{"compound": "gas-phase reaction RuO4 + SiH3OH → RuO3(OSiH3)(OH)", "system": "second reactant: a molecular model of a lone silanol, in its smallest model; surface modeled: silica", "method": "r²SCAN-D4//ωB97X-D3(BJ)", "remark": "not checked against measurements; a species has a lower, rearranged form", "reaction enthalpy ΔH_r (298 K) [kJ mol⁻¹]": 73.6}
{"compound": "O diffusion along the Σ7(321)[-111] STGB in fcc Rh", "method": "RPBE", "remark": "the same calculation in r2SCAN missed its lab check", "oxygen interstitial migration energy in the [-111] direction [eV]": 0.40, "oxygen interstitial migration energy in the [1-45] direction [eV]": 0.79}
{"compound": "gaseous Si(SiH3)⁺", "system": "singlet, cation of: (silyl)silicon", "method": "ωB97X-D3(BJ)", "energy of zero-point vibrations [eV]": 0.647, "smallest harmonic wavenumber [1/cm]": 285, "highest harmonic vibrational frequency [1/cm]": 2281}
{"compound": "amorphous Ga-Zn oxide (Ga:Zn = 1:1)", "system": "O atom (neighbours Ga at 1.83 Å (which has 4 O), Ga at 1.85 Å (4 O), Zn at 1.99 Å (4 O); 2.5 Å from the defect) at interstitial H (charge -1; as H on metal; nearest metals Zn at 1.6 Å, Zn at 1.9 Å, Ga at 2.2 Å, Ga at 3.0 Å and Ga at 3.1 Å)", "method": "r²SCAN ΔSCF", "remark": "not checked against measurements; a learned potential made the glass; usually not the lowest form at this charge; without the cell's charged background, about 0.2 eV higher per unit of positive charge", "O 1s core-level shift (CLS) from the mean O binding energy in the pristine film [eV]": -0.06}
{"compound": "PdSi", "space_group": "Pnma", "system": "Pd on Si's site paired with one Si vacancy", "method": "GGA-PBEsol", "remark": "the same calculation in r2SCAN missed its lab check on diffusion in compounds; a lower path may exist", "energy barrier for migration in the a direction, E_m [eV]": 1.25, "E_a for diffusion ∥ a, including the formation energy, stoichiometric material at 300 °C [eV]": 3.99, "migration barrier along the a axis relative to the lowest metastable state on the path [eV]": 1.17, "E_m along c [eV]": 1.19, "Q∥c (formation plus migration), stoichiometric crystal at 300 °C [eV]": 3.93, "c-direction migration barrier E_m (reference: lowest metastable intermediate on the path) [eV]": 1.11}
{"compound": "Ru(EtCp)(dmpd) adsorbed on Ru(0001) precovered with 0.6 dmpd per nm²", "system": "1.59 nm² cell, dmpd: 2,4-dimethylpentadienyl", "method": "rev-vdW-DF2", "remark": "this method missed its lab check on clean surfaces", "ΔE_ads (negative for stable adsorption) [eV]": -1.23}
{"compound": "α-cristobalite SiO2(101) slab with single (Q3) silanols at a coverage of 4.9 nm⁻²", "system": "C atom (in C4H12NO3Si; bonded to 3 H and N) of the adsorbed product of the step O-SiMe2(NMe2)* + O3 → O-SiMe2(NMeCH2-OOOH)* (earlier: SiMe2(NMe2)2 binds at O-H and loses NMe2 as HNMe2), adsorbed at an areal density of 0.61/nm²", "method": "HSE06 ΔSCF on r²SCAN+rVV10 geometries", "remark": "not checked against measurements; the product may have lower forms", "C 1s core-level binding energy minus that of C bonded to 3 H and one N in SiMe2(NMe2)2(g) [eV]": 0.55}
{"compound": "Cu2O(111) surface without adsorbates", "system": "reaction HfCl4 → HfCl3* + Cl* (dissociative adsorption), surface supercell of 1.24 nm²", "method": "r²SCAN+rVV10", "remark": "the reference surface relaxed to a lower form", "R(Hf-O) in the transition-state geometry, new bond [angstrom]": 2.02, "R(Cl-Cu) in the transition-state geometry, new bond [angstrom]": 2.11, "transition-state interatomic distance of the Hf–Cl bond broken in the reaction [angstrom]": 3.41, "lower limit of the transition-state imaginary frequency [1/cm]": 54}
{"compound": "SiO2 etching by aqueous HF2⁻ plus NH4⁺ (cluster SiF3-OSi(OH)3, Si-O bond broken)", "system": "1 M pre-complexed etchant, +3 explicit H2O, associative route", "method": "ωB97M-V/SMD//B3LYP-D4", "remark": "this method missed its lab check", "E_el(reactant complex) − E_el(separated reactants) [kJ mol⁻¹]": -60.4, "relative electronic energy of TS1 (Si–F formation and H transfer, separated reactants set to zero) [kJ mol⁻¹]": -55.9, "ΔE_elec of the first intermediate (adduct) vs. separated reactants [kJ mol⁻¹]": -100.6, "electronic energy of the second transition state relative to the separated reactants (Si-F forms and H transfer) [kJ/mol]": -83.6, "ΔE_el(separated reactants → adduct IM2) [kJ mol⁻¹]": -122.2, "relative electronic energy of TS3 (H transfer, separated reactants set to zero) [kJ mol⁻¹]": -115.3}
{"compound": "CH3NC(ads) → CH2NC(ads) + H(ads) on IrAl(110) with mixed Al/Ir termination", "method": "optB88-vdW//rev-vdW-DF2", "remark": "the same calculation in rev-vdW-DF2 missed its lab check", "E_TS − E_IS, with the adsorbed reactant as initial state [eV]": 1.22}
{"compound": "monoclinic (P21/c) Hf0.5Zr0.5O2 with Sc on 6.25% of the cation sites and Ta on 6.25% of the cation sites", "system": "stress-free, one quasi-random Hf14Zr14Sc2Ta2O64 cell", "method": "GGA-PBEsol", "remark": "not checked against measurements", "minimum pseudocubic lattice parameter [angstrom]": 5.100, "intermediate axis length of the pseudocubic unit cell [angstrom]": 5.180, "longest cell edge in the pseudocubic setting [angstrom]": 5.271}
{"compound": "thallium-doped SiGe (F-43m) with a dopant concentration of 7.3×10²⁰ atoms/cm³ (3.12% of the germanium replaced)", "system": "ordered-alloy model without spin-orbit coupling, periodic arrangement of neutral dopant atoms, undoped bulk r2SCAN cell dimensions", "method": "HSE06 on r²SCAN geometries", "remark": "this method missed its lab check", "m*_opt (holes) [m₀]": 0.325, "unscreened plasma frequency [eV]": 1.76}